DFT results

Within PBEsol, O6 Sn1 Sr1 Zr2 (space group Pmm2, no. 25) is found to have a heat of formation of -2.96 eV per atom.
Within r²SCAN, BaMgF2Cl2 (space group Cm) is found to have a heat of formation of -3.26 eV per atom.
Within PBE, Mn1 Ru1 Sn4 (space group I422, no. 97) is found to have a heat of formation of -0.08 eV per atom.
Within SCAN, HfSnSO (space group P3m1) is found to have a heat of formation of -1.56 eV per atom.